First-principles data

Calculations on threefold-coordinated Si atom bonded to two Si and one O, close to the interface of HfO2/SiO2 on Si(001) (0.5 Å into the Si from interface 4, the lower (001) face of Si against SiO2, total charge 0, reaction: Si-H + H2S → Si-SH + H2) with HISS (remark: one path at one site in one model; the products have a lower arrangement; not checked against measurements) yield a product-state energy referenced to the isolated neutral passivated defect and gaseous H2S of 0.24 eV.